First-principles data

- HS₂Sb (space group C2/m), +2.4% biaxial strain in the (010) plane: r2SCAN+D3(BJ) largest H–ligand distance in the first coordination shell 1.351 Å, out-of-plane strain normal to (010) -0.488 %
- CsFH (space group C2/m), -0.75% uniaxial strain along [100]: DFT (PBEsol) largest H–ligand distance in the first coordination shell 0.773 Å, mean strain normal to the load axis 0.111 %
- C5H3ClN2O2 (space group P1), at 4 GPa: r2SCAN+D3(BJ) largest H–ligand distance in the first coordination shell 1.082 Å, relative volume variation -15.12 %
- CuC₂NH₂Br (space group P1̄), +2.4% biaxial strain in the (010) plane: r2SCAN+D3(BJ) largest H–ligand distance in the first coordination shell 1.083 Å
- H5NCl2 (space group Imm2), at 4 GPa: HSE06+D3 largest H–ligand distance in the first coordination shell 1.330 Å, relative volume variation -16.05 %
- BrH₂I₃Tl₂ (space group Fmm2), +1% biaxial strain in the (001) plane: hybrid DFT (HSE06) largest H–ligand distance in the first coordination shell 1.904 Å
- trifluorosilane (SiHF₃) (space group Cmc2₁): HSE06+D3 largest H–ligand distance in the first coordination shell 1.451 Å
- Cl₃HRb₄ (space group Cmmm), at 2 GPa: DFT (r2SCAN) largest H–ligand distance in the first coordination shell 3.045 Å, relative volume variation -9.855 %
- CaFH₃K₂ (space group Immm): hybrid DFT (HSE06) largest H–ligand distance in the first coordination shell 2.294 Å